Computed values

According to SevenNet-l3i5 (machine-learned potential), ordered Cd$_{0.5}$Zn$_{0.5}$O [P3m1, #156] (-1% uniaxial strain along [0001]) has a strain-induced change in total energy of 0.483 meV per atom and a uniaxial normal stress (compression negative) of -1.029 GPa.

At the GGA-PBE level, YNbO$_{4}$ [P2/c, #13] (+1.5% biaxial strain in the (010) plane, other dimensions held) shows a strain-induced change in total energy of 6.488 meV per atom and a mean biaxial stress (tension positive) of 5.587 GPa.

At the GGA-PBEsol level, K3TaNb2O9 [Cm] (-1% biaxial strain in the (100) plane) shows a strain-induced change in total energy of 2.639 meV per atom and a mean biaxial stress (tension positive) of -3.347 GPa.

At the GGA-PBEsol level, LiAlSn$_{2}$O$_{6}$ [R3, #146] (+2.4% biaxial strain in the (0001) plane, other dimensions held) shows a strain-induced change in total energy of 13.82 meV per atom and a mean biaxial stress (tension positive) of 8.743 GPa.

According to GGA-PBE, Ti$_{3}$Al [P6$_{3}$/mmc, #194] (-1.5% biaxial strain in the (0001) plane) has a strain-induced change in total energy of 6.740 meV per atom and a mean biaxial stress (tension positive) of -3.695 GPa.

According to MACE-MPA-0+D3(BJ) (machine-learned potential), Mo2Se3Te [Pmm2] (-2.25% biaxial strain in the (010) plane, other dimensions held) has a strain-induced change in total energy of 13.44 meV per atom and a mean biaxial stress (tension positive) of -4.680 GPa.

According to MACE-MPA-0+D3(BJ) (machine-learned potential), BiS2 [C2/m] (-1.6% uniaxial strain along [100]) has a strain-induced change in total energy of 1.247 meV per atom and a uniaxial normal stress (compression negative) of -1.072 GPa.

At the LDA level, SiP2O7 [P63/m] (+3% biaxial strain in the (0001) plane) shows a strain-induced change in total energy of 9.576 meV per atom and a mean biaxial stress (tension positive) of 4.347 GPa.

According to PBE+D3(BJ), ordered Hf$_{0.25}$Zr$_{0.25}$Ti$_{0.5}$S$_{2}$ [P3m1, #156] (+3% biaxial strain in the (0001) plane) has a strain-induced change in total energy of 16.52 meV per atom and a mean biaxial stress (tension positive) of 4.513 GPa.

At the PBE+D3(BJ) level, HfZr$_{2}$S$_{5}$Se [P3m1, #156] (+4.5% shear strain between [1-100] and [11-20]) shows a strain-induced change in total energy of 7.707 meV per atom and a shear component of the stress tensor of 2.473 GPa.

At the r²SCAN level, ordered W$_{0.25}$Mo$_{0.75}$ [P2/m, #10] (+2.4% uniaxial strain along [001], other dimensions held) (remark: doubtful) shows a strain-induced change in total energy of 12.50 meV per atom.

According to GFN1-xTB (tight binding), TiO$_{2}$ [P3$_{1}$21, #152] (+1% uniaxial strain along [11-20], other dimensions held) has a strain-induced change in total energy of 0.418 meV per atom and a uniaxial normal stress (compression negative) of 0.783 GPa.